DFT (r2SCAN) run on B2 NiGa [Pm-3m] finished: solar absorptivity of a planar surface = 39 %, Q_LSP (−ε′/ε″) at 555 nm = 0.00, optical reflectance for 555 nm light = 44 %, visible light transmission (VLT) at 10 nm film thickness = 34 %, reflectance difference between polarizations at 555 nm = 0 points, middle principal plasma frequency normalised by the highest = 1
DFT (r2SCAN) run on alpha-MoSi2 [I4/mmm] finished: solar absorptivity of a planar surface = 56 %, Q_LSP (−ε′/ε″) at 633 nm = 0.00, optical reflectance for 633 nm light = 44 %, reflectance difference between polarizations at 633 nm = 9 points, middle principal plasma frequency normalised by the highest = 0.82
DFT (r2SCAN) run on LiMg2Ga3 [Cmmm, no. 65] finished: solar absorptivity of a planar surface = 18 %, Q_LSP (−ε′/ε″) at 300 nm = 1.46, optical reflectance for 300 nm light = 74 %, visible light transmission (VLT) at 10 nm film thickness = 30 %, reflectance difference between polarizations at 300 nm = 9 points
r2SCAN+rVV10 run on CaN2 [I4/mmm, no. 139] finished: solar absorptivity of a planar surface = 14 %, Q_LSP (−ε′/ε″) at 633 nm = 6.96, optical reflectance for 633 nm light = 90 %
DFT (r2SCAN) run on Sn12As2P7 [P-3m1] finished: solar absorptivity of a planar surface = 32 %, Q_LSP (−ε′/ε″) at 633 nm = 0.36, optical reflectance for 633 nm light = 73 %, visible light transmission (VLT) at 10 nm film thickness = 9 %, reflectance difference between polarizations at 633 nm = 2 points, middle principal plasma frequency normalised by the highest = 1
DFT (r2SCAN) run on NaTl2Bi [Fm-3m, no. 225] finished: solar absorptivity of a planar surface = 40 %, Q_LSP (−ε′/ε″) at 300 nm = 1.82, optical reflectance for 300 nm light = 75 %, visible light transmission (VLT) at 10 nm film thickness = 12 %, reflectance difference between polarizations at 300 nm = 0 points, middle principal plasma frequency normalised by the highest = 1
r2SCAN+rVV10 run on ThAsSe [I4/mmm, no. 139] finished: solar absorptivity of a planar surface = 56 %, Q_LSP (−ε′/ε″) at 633 nm = 0.00, optical reflectance for 633 nm light = 33 %, visible light transmission (VLT) at 200 nm film thickness = 0.0 %, reflectance difference between polarizations at 633 nm = 5 points, middle principal plasma frequency normalised by the highest = 1
DFT (r2SCAN) run on Ba2Pt9B6 [P6/mmm, no. 191] finished: solar absorptivity of a planar surface = 49 %, Q_LSP (−ε′/ε″) at 800 nm = 0.54, optical reflectance for 800 nm light = 57 %, visible light transmission (VLT) at 10 nm film thickness = 52 %, reflectance difference between polarizations at 800 nm = 46 points, middle principal plasma frequency normalised by the highest = 1
r2SCAN+rVV10 run on Hg3Ge [R-3m, no. 166] finished: solar absorptivity of a planar surface = 25 %, Q_LSP (−ε′/ε″) at 633 nm = 0.76, optical reflectance for 633 nm light = 75 %
DFT (r2SCAN) run on Zr4PdZn [I422, no. 97] finished: solar absorptivity of a planar surface = 35 %, Q_LSP (−ε′/ε″) at 633 nm = 0.44, optical reflectance for 633 nm light = 62 %, visible light transmission (VLT) at 10 nm film thickness = 25 %
DFT (r2SCAN) run on MgWB4 [P6/mmm, no. 191] finished: solar absorptivity of a planar surface = 42 %, Q_LSP (−ε′/ε″) at 633 nm = 0.32, optical reflectance for 633 nm light = 57 %, visible light transmission (VLT) at 10 nm film thickness = 35 %
r2SCAN+rVV10 run on ZrCuSiP [P4/nmm, no. 129] finished: solar absorptivity of a planar surface = 49 %, Q_LSP (−ε′/ε″) at 633 nm = 0.00, optical reflectance for 633 nm light = 50 %
DFT (r2SCAN) run on AuCu3-type LuGa3 finished: solar absorptivity of a planar surface = 28 %, Q_LSP (−ε′/ε″) at 555 nm = 0.36, optical reflectance for 555 nm light = 69 %, visible light transmission (VLT) at 10 nm film thickness = 11 %, reflectance difference between polarizations at 555 nm = 0 points
r2SCAN+rVV10 run on Ba2SrHg2 [P4/mbm, no. 127] finished: solar absorptivity of a planar surface = 38 %, Q_LSP (−ε′/ε″) at 555 nm = 1.04, optical reflectance for 555 nm light = 62 %, visible light transmission (VLT) at 10 nm film thickness = 50 %, reflectance difference between polarizations at 555 nm = 9 points, middle principal plasma frequency normalised by the highest = 0.94
DFT (r2SCAN) run on Ca4Ga3Si5 [P-6m2] finished: solar absorptivity of a planar surface = 50 %, Q_LSP (−ε′/ε″) at 555 nm = 0.00, optical reflectance for 555 nm light = 30 %, visible light transmission (VLT) at 10 nm film thickness = 51 %, reflectance difference between polarizations at 555 nm = 8 points, middle principal plasma frequency normalised by the highest = 1
DFT (r2SCAN) run on Li2AgSn2 [I41/amd, no. 141] finished: solar absorptivity of a planar surface = 47 %, Q_LSP (−ε′/ε″) at 300 nm = 0.51, optical reflectance for 300 nm light = 60 %, visible light transmission (VLT) at 10 nm film thickness = 44 %
r2SCAN+rVV10 run on Au2HgSn3 [P63/mcm, no. 193] finished: solar absorptivity of a planar surface = 21 %, Q_LSP (−ε′/ε″) at 633 nm = 0.99, optical reflectance for 633 nm light = 78 %, visible light transmission (VLT) at 10 nm film thickness = 17 %, reflectance difference between polarizations at 633 nm = 2 points, avg. imaginary dielectric constant from band-to-band transitions (800–2500 nm) = 54.5
DFT (r2SCAN) run on SrCuSn2 [Cmcm, no. 63] finished: solar absorptivity of a planar surface = 45 %, Q_LSP (−ε′/ε″) at 800 nm = 0.05, optical reflectance for 800 nm light = 54 %, visible light transmission (VLT) at 10 nm film thickness = 29 %, reflectance difference between polarizations at 800 nm = 22 points, middle principal plasma frequency normalised by the highest = 0.98
r2SCAN+rVV10 run on KCu2Se2 [I4/mmm, no. 139] finished: solar absorptivity of a planar surface = 67 %, Q_LSP (−ε′/ε″) at 633 nm = 0.00, optical reflectance for 633 nm light = 12 %
r2SCAN+rVV10 run on Pt3In5Bi [P3m1] finished: solar absorptivity of a planar surface = 30 %, middle principal plasma frequency normalised by the highest = 1
DFT (r2SCAN) run on Zr5Al3 [P63/mcm, no. 193] finished: solar absorptivity of a planar surface = 42 %, Q_LSP (−ε′/ε″) at 633 nm = 0.04, optical reflectance for 633 nm light = 58 %, visible light transmission (VLT) at 10 nm film thickness = 22 %, reflectance difference between polarizations at 633 nm = 7 points, middle principal plasma frequency normalised by the highest = 0.57
DFT (r2SCAN) run on CaGaSi [P-6m2] finished: solar absorptivity of a planar surface = 54 %, Q_LSP (−ε′/ε″) at 555 nm = 0.00, optical reflectance for 555 nm light = 27 %, visible light transmission (VLT) at 10 nm film thickness = 43 %, reflectance difference between polarizations at 555 nm = 5 points
DFT (r2SCAN) run on Y2Mo3Sn4 [P21/c, no. 14] finished: solar absorptivity of a planar surface = 49 %, Q_LSP (−ε′/ε″) at 250 nm = 0.00, optical reflectance for 250 nm light = 41 %, visible light transmission (VLT) at 10 nm film thickness = 24 %, reflectance difference between polarizations at 250 nm = 2 points, middle principal plasma frequency normalised by the highest = 0.93
DFT (r2SCAN) run on PtGaSi [F-43m, no. 216] finished: solar absorptivity of a planar surface = 34 %, Q_LSP (−ε′/ε″) at 532 nm = 0.20, optical reflectance for 532 nm light = 45 %, visible light transmission (VLT) at 10 nm film thickness = 43 %, reflectance difference between polarizations at 532 nm = 0 points